Relaxed structures from a DFT study of F on N's site at the threading mixed (a+c) dislocation in GaN (P63mc)

They can include metastable forms and reference structures, such as a clean host or a free molecule. Learned potentials proposed many of the starting structures, and made any amorphous part.

The defect in the dipole's cell (FGa336N335), relaxed in r2SCAN:
672
Lattice="19.2073 -19.3712 2.4399 18.9034 19.3712 -3.2153 0 0 10.3674" pbc="T T T"
N 13.84 11.946 -1.999
N 21.741 9.206 -1.769
N 17.032 11.96 -1.783
N 23.375 11.987 -1.782
N 20.224 11.968 -1.719
N 15.711 14.805 -1.677
N 18.845 14.75 -1.596
N 21.987 14.754 -1.607
Ga 28.056 7.443 -1.541
Ga 13.745 10.093 -1.462
Ga 26.472 10.157 -1.385
N 20.674 17.533 -1.394
N 17.506 17.562 -1.383
Ga 15.328 7.258 -1.339
Ga 26.625 4.715 -1.179
Ga 24.928 7.421 -1.225
Ga 16.941 10.092 -1.214
Ga 23.327 10.152 -1.177
Ga 15.428 12.926 -1.204
Ga 24.97 12.912 -1.179
Ga 18.571 7.335 -1.123
Ga 21.774 7.383 -1.091
Ga 20.151 10.121 -1.121
Ga 18.638 12.886 -1.068
Ga 21.82 12.901 -1.062
Ga 23.505 4.654 -0.977
Ga 28.589 2.08 -0.875
Ga 20.335 4.608 -0.93
Ga 17.285 15.68 -0.919
Ga 20.438 15.667 -0.893
Ga 25.419 1.941 -0.775
Ga 19.122 1.823 -0.651
Ga 22.272 1.874 -0.684
Ga 19.123 18.447 -0.674
Ga 35.356 0.953 -0.616
Ga 32.216 1.217 -0.638
N 32.575 4.764 -0.415
N 7.098 4.647 -0.267
Ga 12.851 0.535 -0.131
Ga 34.175 3.76 -0.14
N 10.373 4.577 -0.09
Ga 9.893 0.841 0.038
N 8.881 7.404 -0.04
Ga 3.591 0.918 0.069
Ga 6.75 0.913 0.053
N 29.559 4.797 0.214
N 10.552 10.215 0.157
Ga 16.777 -3.805 0.291
Ga 5.462 3.698 0.274
Ga 8.67 3.666 0.347
N 12.139 7.312 0.268
N 13.751 4.39 0.439
N 27.992 7.468 0.398
Ga 7.226 6.474 0.466
N 13.775 10.111 0.515
N 31.929 -4.609 0.649
Ga 11.942 3.571 0.577
N 15.356 7.25 0.633
N 26.425 10.18 0.559
N 12.21 -4.78 0.712
Ga 31.194 4.08 0.672
Ga 10.442 6.412 0.672
N 24.904 7.417 0.72
Ga 15.402 -6.599 0.811
N 26.596 4.692 0.762
Ga 29.617 6.602 0.844
N 18.584 7.317 0.839
N 16.954 10.097 0.752
N 20.145 10.125 0.835
N 23.302 10.163 0.773
N 15.436 12.938 0.776
N 24.923 12.945 0.769
N 17.129 4.49 0.927
N 21.771 7.372 0.862
Ga 12.107 9.19 0.938
N 18.625 12.906 0.893
N 21.789 12.925 0.891
Ga 31.481 -6.367 0.98
N 20.357 4.576 1.029
N 23.512 4.63 0.972
Ga 28.036 9.269 1.038
N 17.254 15.721 1.045
N 33.53 -1.712 1.061
N 28.64 2.009 1.075
Ga 13.692 6.278 1.06
N 20.395 15.704 1.062
N 7.576 -7.394 1.229
Ga 13.849 -4.067 1.17
N 25.449 1.902 1.18
Ga 13.802 11.945 1.238
Ga 12.289 -6.592 1.318
N 9.246 -4.672 1.262
N 30.301 -0.532 1.28
N 35.38 1.008 1.343
N 32.253 1.296 1.298
N 15.997 1.641 1.337
N 19.148 1.778 1.306
N 22.301 1.84 1.272
Ga 28.201 3.84 1.342
Ga 26.514 6.533 1.277
Ga 15.326 9.13 1.259
Ga 24.901 9.246 1.329
N 19.085 18.49 1.28
Ga 33.324 -3.632 1.421
N 27.241 -0.776 1.42
Ga 16.975 6.38 1.424
Ga 18.546 9.182 1.44
Ga 16.999 11.954 1.432
Ga 10.709 -9.249 1.478
N 6.197 -4.612 1.504
N 24.169 -0.907 1.539
Ga 20.205 6.443 1.546
Ga 23.381 6.483 1.496
Ga 21.744 9.219 1.463
Ga 20.205 11.964 1.508
Ga 23.374 11.986 1.453
N 11.209 -1.989 1.557
N 21.035 -0.961 1.609
Ga 15.577 3.516 1.57
Ga 25.125 3.755 1.623
Ga 18.799 14.732 1.636
Ga 21.96 14.741 1.627
Ga 15.636 14.771 1.564
N 8.078 -1.85 1.689
N 14.754 -1.368 1.686
N 17.876 -1.057 1.693
Ga 18.801 3.648 1.727
Ga 21.988 3.702 1.732
Ga 9.185 -6.51 1.771
Ga 10.846 -3.827 1.842
N 26.056 -3.648 1.836
N 4.928 -1.832 1.779
Ga 35.171 -0.88 1.786
Ga 32.111 -0.65 1.842
N 12.83 0.569 1.798
N 34.151 3.844 1.795
Ga 17.48 17.53 1.843
Ga 20.644 17.511 1.834
N 22.952 -3.706 1.873
Ga 27.105 1.091 1.876
Ga 30.37 1.455 1.938
N 19.834 -3.751 1.977
N 29.159 -3.458 1.965
Ga 28.906 -1.542 2.033
N 3.619 0.944 2.024
N 6.776 0.942 2.007
N 9.907 0.884 1.99
Ga 20.777 0.914 2.034
Ga 23.931 0.968 1.969
N 23.085 -14.726 2.129
N 21.612 -6.495 2.149
N 24.803 -6.462 2.12
Ga 7.795 -3.71 2.139
Ga 17.649 0.831 2.079
Ga 33.864 1.985 2.11
N 19.913 -14.731 2.191
N 23.274 -9.234 2.24
N 16.755 -3.887 2.226
Ga 25.796 -1.76 2.244
Ga 14.65 0.577 2.237
N 5.488 3.724 2.232
N 21.64 -11.988 2.262
N 24.841 -11.97 2.253
N 20.096 -9.26 2.336
N 26.495 -9.206 2.316
N 18.47 -6.549 2.342
N 28.045 -6.436 2.262
Ga 4.677 -3.693 2.275
Ga 22.657 -1.834 2.311
N 8.7 3.704 2.309
N 16.791 -14.676 2.371
N 18.482 -11.984 2.416
Ga 19.518 -1.886 2.399
Ga 12.878 -1.4 2.396
Ga 9.719 -1.002 2.387
N 7.25 6.497 2.426
Ga 19.631 -18.459 2.547
Ga 27.662 -4.559 2.487
Ga 16.374 -2.042 2.51
Ga 3.381 -0.923 2.514
Ga 6.545 -0.929 2.464
N 11.97 3.6 2.534
N 31.074 3.761 2.482
N 16.943 -9.271 2.596
Ga 21.438 -4.631 2.64
Ga 24.554 -4.588 2.589
N 10.476 6.436 2.638
Ga 21.492 -15.689 2.731
N 15.345 -11.952 2.728
N 15.344 -6.571 2.749
Ga 11.569 1.702 2.72
Ga 2.067 1.844 2.749
Ga 8.399 1.822 2.737
Ga 5.232 1.853 2.726
Ga 18.349 -15.69 2.836
Ga 23.228 -7.38 2.805
Ga 18.365 -4.695 2.825
Ga 32.687 4.67 2.835
N 29.557 6.539 2.781
Ga 20.073 -12.93 2.933
Ga 23.235 -12.91 2.852
Ga 21.702 -10.162 2.921
Ga 24.881 -10.129 2.904
Ga 20.083 -7.423 2.92
Ga 26.434 -7.339 2.87
N 12.133 9.2 2.91
N 13.798 -9.251 2.988
N 31.451 -6.402 2.952
N 13.73 -3.783 2.987
Ga 7.115 4.621 2.955
N 13.746 6.293 3.038
N 27.987 9.24 2.978
Ga 18.557 -10.178 3.098
Ga 28.104 -10.106 3.059
Ga 10.372 4.536 3.122
Ga 16.947 -12.904 3.16
N 12.216 -11.905 3.169
Ga 16.969 -7.455 3.21
Ga 29.723 -7.276 3.227
N 26.46 6.489 3.22
Ga 8.866 7.392 3.176
N 15.346 9.145 3.227
N 13.785 12.017 3.199
N 12.226 -6.533 3.257
Ga 15.313 -4.734 3.308
N 28.104 3.747 3.281
N 24.873 9.229 3.275
Ga 15.422 -10.159 3.424
N 10.652 -9.214 3.419
N 33.333 -3.547 3.377
N 16.998 6.366 3.388
N 23.349 6.451 3.445
N 18.559 9.18 3.4
N 21.738 9.209 3.415
Ga 10.508 10.216 3.37
N 17.013 11.972 3.398
N 23.371 11.989 3.402
N 15.54 3.516 3.517
Ga 29.706 4.745 3.457
N 20.196 6.42 3.502
Ga 12.093 7.3 3.477
N 20.215 11.973 3.465
N 15.579 14.815 3.523
Ga 13.842 -12.818 3.564
N 25.064 3.701 3.569
Ga 28.055 7.446 3.643
N 18.799 14.755 3.593
N 21.971 14.756 3.579
Ga 13.848 -7.457 3.65
N 9.124 -6.467 3.714
N 35.146 -0.832 3.743
N 18.768 3.616 3.686
N 21.944 3.658 3.685
Ga 13.773 4.415 3.669
Ga 13.722 10.129 3.737
Ga 12.279 -10.118 3.845
Ga 31.858 -4.68 3.763
N 10.748 -3.742 3.777
N 32.104 -0.625 3.784
N 27.052 1.032 3.835
Ga 15.321 7.272 3.846
Ga 26.471 10.159 3.799
N 20.666 17.532 3.79
N 17.49 17.559 3.8
N 23.879 0.912 3.924
N 30.307 1.353 3.88
Ga 12.36 -4.734 3.959
N 28.88 -1.534 4.001
N 17.605 0.787 4.029
N 20.73 0.862 3.987
Ga 26.626 4.718 4.004
Ga 24.927 7.422 3.958
Ga 16.934 10.1 3.972
Ga 23.325 10.154 4.007
Ga 15.408 12.923 4.002
Ga 24.967 12.912 4.005
Ga 10.725 -7.425 4.113
N 7.727 -3.659 4.084
Ga 29.278 -3.383 4.113
N 33.862 2.066 4.062
Ga 17.088 4.546 4.141
Ga 18.568 7.339 4.062
Ga 21.772 7.385 4.093
Ga 20.147 10.124 4.064
Ga 18.626 12.887 4.121
Ga 21.814 12.901 4.123
N 4.623 -3.651 4.225
N 25.772 -1.822 4.2
N 14.614 0.546 4.17
Ga 23.505 4.655 4.207
N 22.617 -1.888 4.265
Ga 33.51 -1.757 4.295
N 12.825 -1.328 4.331
N 9.661 -0.949 4.346
Ga 28.602 2.091 4.303
Ga 20.334 4.61 4.254
Ga 17.224 15.683 4.273
Ga 20.414 15.667 4.292
N 19.473 -1.943 4.352
N 6.488 -0.88 4.419
Ga 25.424 1.945 4.407
N 19.658 -18.425 4.502
Ga 7.6 -7.392 4.471
Ga 9.275 -4.697 4.507
N 24.583 -4.614 4.546
N 27.808 -4.53 4.523
N 16.375 -2.122 4.459
N 3.332 -0.88 4.468
Ga 32.224 1.228 4.525
Ga 19.123 1.824 4.532
Ga 22.275 1.874 4.5
Ga 19.114 18.443 4.511
N 21.404 -4.672 4.59
Ga 30.325 -0.503 4.58
Ga 35.363 0.952 4.568
Ga 15.977 1.717 4.559
N 21.512 -15.663 4.685
Ga 6.188 -4.627 4.742
Ga 27.259 -0.726 4.682
N 11.508 1.787 4.678
N 2.021 1.886 4.703
N 5.19 1.895 4.68
N 8.36 1.871 4.693
N 18.357 -15.655 4.786
N 23.248 -12.889 4.807
N 23.215 -7.389 4.761
N 26.462 -7.319 4.836
N 18.293 -4.753 4.769
Ga 11.157 -2.077 4.791
Ga 21.018 -0.921 4.837
Ga 24.16 -0.87 4.766
N 32.588 4.774 4.77
N 20.068 -12.911 4.882
N 21.691 -10.156 4.872
N 24.896 -10.113 4.862
N 20.04 -7.442 4.867
Ga 8.046 -1.884 4.917
Ga 14.728 -1.287 4.925
Ga 17.86 -0.995 4.916
N 7.099 4.649 4.917
N 18.524 -10.176 5.042
N 28.13 -10.098 5.026
Ga 4.899 -1.854 5.008
Ga 34.181 3.761 5.046
N 16.92 -12.879 5.101
Ga 22.958 -3.67 5.102
Ga 26.149 -3.603 5.069
Ga 12.852 0.536 5.052
N 10.373 4.579 5.093
N 8.881 7.41 5.145
N 16.901 -7.485 5.152
N 29.743 -7.26 5.2
N 15.196 -4.825 5.244
Ga 19.831 -3.712 5.211
Ga 9.893 0.842 5.222
Ga 6.751 0.914 5.236
Ga 18.113 -17.52 5.254
Ga 24.795 -6.426 5.343
Ga 3.592 0.919 5.254
N 10.551 10.231 5.344
Ga 19.966 -14.765 5.425
Ga 23.121 -14.751 5.359
N 15.367 -10.174 5.365
Ga 21.615 -6.467 5.381
N 29.557 4.803 5.396
N 13.776 -12.856 5.503
Ga 21.671 -11.997 5.495
Ga 24.853 -11.972 5.479
Ga 23.282 -9.217 5.47
Ga 26.491 -9.176 5.534
Ga 28.053 -6.33 5.487
Ga 16.78 -3.804 5.474
Ga 5.463 3.699 5.458
Ga 8.67 3.667 5.53
N 12.138 7.319 5.451
Ga 16.867 -14.727 5.611
Ga 20.124 -9.249 5.573
N 13.773 -7.491 5.59
Ga 18.492 -6.52 5.582
N 31.581 -4.464 5.6
N 13.75 4.394 5.622
Ga 7.228 6.478 5.65
N 27.992 7.47 5.583
Ga 18.535 -12.001 5.655
N 13.765 10.145 5.7
N 26.425 10.181 5.743
N 12.217 -10.146 5.783
Ga 16.992 -9.28 5.838
Ga 11.942 3.573 5.761
Ga 31.197 4.097 5.838
N 15.352 7.261 5.816
N 12.21 -4.779 5.896
N 26.597 4.692 5.945
Ga 10.443 6.416 5.854
N 24.903 7.417 5.904
N 16.951 10.104 5.935
Ga 15.413 -11.987 5.969
Ga 15.403 -6.597 5.994
Ga 29.617 6.606 6.029
N 18.583 7.319 6.023
N 21.771 7.372 6.046
N 20.143 10.127 6.019
N 23.301 10.163 5.957
N 15.433 12.947 5.963
N 24.922 12.945 5.953
N 10.659 -7.445 6.052
Ga 31.358 -6.309 6.146
N 17.128 4.493 6.11
Ga 12.111 9.201 6.12
N 18.62 12.907 6.078
N 21.787 12.925 6.075
Ga 13.856 -9.281 6.232
N 33.505 -1.706 6.247
N 20.357 4.577 6.212
N 23.514 4.629 6.156
Ga 13.692 6.283 6.243
Ga 28.035 9.271 6.222
N 17.216 15.721 6.223
N 20.382 15.704 6.244
N 28.652 2.009 6.257
Ga 12.287 -11.943 6.411
N 7.574 -7.392 6.413
N 9.244 -4.671 6.447
Ga 13.85 -4.066 6.353
N 25.455 1.899 6.363
Ga 15.316 9.149 6.438
Ga 13.755 12.028 6.4
Ga 12.289 -6.591 6.502
N 30.304 -0.591 6.489
N 35.373 1.003 6.527
N 32.244 1.294 6.47
N 15.997 1.642 6.52
N 19.149 1.779 6.49
N 22.304 1.839 6.455
Ga 28.201 3.841 6.524
Ga 26.514 6.533 6.461
Ga 24.9 9.246 6.513
N 19.079 18.488 6.464
Ga 33.158 -3.601 6.604
N 27.262 -0.789 6.622
Ga 16.972 6.385 6.606
Ga 18.543 9.185 6.623
Ga 21.743 9.22 6.647
Ga 16.989 11.963 6.621
Ga 23.373 11.987 6.636
Ga 10.709 -9.247 6.662
N 6.191 -4.611 6.689
N 11.209 -1.989 6.741
N 24.177 -0.909 6.718
Ga 20.204 6.444 6.73
Ga 23.381 6.483 6.68
Ga 20.201 11.967 6.693
Ga 15.55 14.786 6.732
N 21.039 -0.96 6.792
Ga 15.578 3.517 6.754
Ga 25.127 3.754 6.808
Ga 18.774 14.737 6.814
Ga 21.952 14.742 6.809
N 8.077 -1.851 6.873
N 14.755 -1.368 6.87
N 17.878 -1.056 6.876
Ga 18.801 3.649 6.91
Ga 21.989 3.702 6.915
Ga 9.184 -6.509 6.955
Ga 10.845 -3.827 7.026
N 26.127 -3.658 7.036
F 28.941 -3.405 6.983
N 4.924 -1.833 6.963
Ga 35.16 -0.884 6.976
Ga 32.107 -0.631 7.045
N 12.83 0.568 6.982
N 34.148 3.837 6.98
Ga 17.469 17.525 7.024
Ga 20.639 17.51 7.017
N 22.968 -3.703 7.055
Ga 27.111 1.096 7.063
Ga 30.395 1.538 7.149
N 18.068 -17.469 7.209
N 19.841 -3.75 7.16
N 3.617 0.942 7.208
N 6.775 0.941 7.19
N 9.906 0.883 7.173
Ga 20.779 0.914 7.217
Ga 23.934 0.967 7.152
N 23.087 -14.724 7.313
N 21.617 -6.493 7.333
N 24.81 -6.459 7.303
Ga 7.792 -3.71 7.323
Ga 28.909 -1.488 7.323
Ga 17.65 0.832 7.263
Ga 33.859 1.979 7.296
N 19.915 -14.73 7.375
N 21.642 -11.986 7.445
N 24.844 -11.964 7.437
N 23.277 -9.23 7.424
N 16.758 -3.887 7.409
Ga 25.796 -1.766 7.428
Ga 14.651 0.577 7.421
N 5.487 3.723 7.416
N 20.099 -9.258 7.52
N 26.505 -9.192 7.496
N 18.472 -6.548 7.526
N 28.069 -6.36 7.461
Ga 4.668 -3.693 7.459
Ga 22.661 -1.832 7.496
N 8.7 3.702 7.493
N 16.794 -14.674 7.555
N 18.485 -11.982 7.6
Ga 19.521 -1.885 7.582
Ga 12.879 -1.4 7.579
Ga 9.718 -1.003 7.571
Ga 6.543 -0.93 7.648
N 31.063 3.735 7.647
N 7.25 6.495 7.61
Ga 19.635 -18.458 7.731
Ga 16.376 -2.042 7.694
Ga 3.376 -0.925 7.698
N 11.971 3.597 7.717
N 16.946 -9.269 7.779
Ga 21.447 -4.629 7.822
Ga 24.571 -4.585 7.761
N 10.476 6.431 7.821
Ga 21.494 -15.688 7.915
N 15.349 -11.948 7.911
N 15.346 -6.57 7.932
Ga 27.655 -4.548 7.891
Ga 11.569 1.7 7.903
Ga 2.064 1.842 7.933
Ga 8.398 1.82 7.921
Ga 5.231 1.852 7.909
Ga 18.352 -15.69 8.02
Ga 23.238 -12.907 8.036
Ga 23.233 -7.376 7.991
Ga 26.449 -7.326 8.043
Ga 18.369 -4.694 8.008
Ga 32.679 4.654 8.018
N 29.558 6.53 7.966
Ga 20.074 -12.929 8.117
Ga 21.704 -10.16 8.104
Ga 24.888 -10.121 8.086
Ga 20.086 -7.421 8.104
N 31.435 -6.292 8.108
Ga 7.115 4.619 8.138
N 12.14 9.184 8.094
Ga 28.11 -10.097 8.246
N 13.799 -9.25 8.172
N 13.731 -3.783 8.17
N 13.748 6.286 8.222
N 27.988 9.237 8.162
Ga 16.949 -12.903 8.343
Ga 18.559 -10.177 8.281
Ga 10.371 4.532 8.305
N 12.219 -11.904 8.352
Ga 16.971 -7.453 8.394
Ga 29.775 -7.246 8.417
N 12.227 -6.533 8.441
N 26.461 6.486 8.403
Ga 8.867 7.389 8.359
N 15.365 9.12 8.407
Ga 15.315 -4.733 8.491
N 28.101 3.741 8.464
N 24.875 9.227 8.459
Ga 10.521 10.21 8.548
Ga 15.424 -10.156 8.608
N 10.653 -9.213 8.603
N 33.214 -3.547 8.563
Ga 29.703 4.736 8.644
N 17.005 6.358 8.571
N 23.351 6.45 8.629
N 18.566 9.174 8.583
Ga 13.846 -12.811 8.749
N 15.541 3.514 8.702
N 20.199 6.418 8.686
Ga 12.094 7.29 8.659
Ga 13.849 -7.456 8.834
N 25.063 3.699 8.752
N 9.124 -6.467 8.898
N 35.137 -0.831 8.928
N 18.769 3.613 8.869
N 21.943 3.658 8.869
Ga 13.773 4.41 8.852
Ga 12.28 -10.117 9.028
N 10.748 -3.742 8.961
N 32.101 -0.611 8.978
N 27.041 1.026 9.014
Ga 12.36 -4.734 9.142
N 23.872 0.912 9.107
N 30.291 1.339 9.066
Ga 31.52 -4.391 9.175
N 28.851 -1.659 9.238
N 17.604 0.786 9.212
N 20.727 0.862 9.17
N 33.851 2.064 9.246
Ga 10.725 -7.424 9.297
N 7.726 -3.659 9.267
Ga 17.091 4.541 9.325
N 4.618 -3.651 9.408
N 22.606 -1.889 9.448
N 25.741 -1.824 9.376
N 14.613 0.545 9.353
N 19.468 -1.944 9.535
Ga 33.496 -1.768 9.468
N 12.825 -1.329 9.514
N 9.66 -0.949 9.53
N 16.372 -2.123 9.643
N 6.487 -0.881 9.603
N 19.653 -18.429 9.687
Ga 7.6 -7.391 9.655
Ga 9.274 -4.697 9.691
N 24.548 -4.626 9.714
N 3.329 -0.881 9.651
Ga 30.3 -0.542 9.729
Ga 15.976 1.716 9.743
N 21.391 -4.676 9.772
N 27.75 -4.524 9.821
N 21.51 -15.665 9.868
N 23.212 -7.394 9.946
Ga 6.185 -4.626 9.925
Ga 27.253 -0.748 9.85
N 11.507 1.786 9.861
N 2.019 1.885 9.886
N 5.189 1.894 9.864
N 8.36 1.87 9.877
N 18.355 -15.658 9.969
N 23.247 -12.892 9.99
N 24.893 -10.12 10.044
N 26.453 -7.341 10.007
N 18.287 -4.756 9.952
Ga 11.156 -2.077 9.975
Ga 21.012 -0.921 10.021
Ga 24.147 -0.867 9.953
N 20.066 -12.912 10.066
N 21.689 -10.159 10.055
N 20.038 -7.444 10.051
Ga 29.405 -3.495 10.123
Ga 8.046 -1.884 10.1
Ga 14.726 -1.288 10.109
Ga 17.856 -0.995 10.1
N 18.522 -10.178 10.226
N 28.133 -10.099 10.213
Ga 4.896 -1.855 10.191
N 16.917 -12.882 10.285
N 16.899 -7.488 10.336
Ga 22.941 -3.674 10.286
Ga 26.081 -3.595 10.26
Ga 18.109 -17.523 10.439
N 29.784 -7.264 10.388
N 15.194 -4.827 10.427
Ga 19.824 -3.714 10.395
Ga 23.12 -14.753 10.542
N 15.365 -10.179 10.549
Ga 24.793 -6.43 10.525
Ga 19.964 -14.767 10.609
Ga 21.612 -6.47 10.564
N 13.771 -12.869 10.689
Ga 21.669 -11.999 10.678
Ga 24.851 -11.976 10.663
Ga 23.28 -9.221 10.653
Ga 26.486 -9.189 10.72
Ga 28.05 -6.396 10.669
Ga 16.864 -14.73 10.795
Ga 18.533 -12.003 10.839
Ga 20.122 -9.251 10.757
N 13.773 -7.494 10.773
Ga 18.49 -6.522 10.766
N 12.216 -10.15 10.967
Ga 16.99 -9.283 11.021
Ga 15.409 -11.993 11.153
N 10.659 -7.446 11.235
Ga 13.855 -9.283 11.416
Ga 12.286 -11.947 11.596
N 18.064 -17.47 12.392
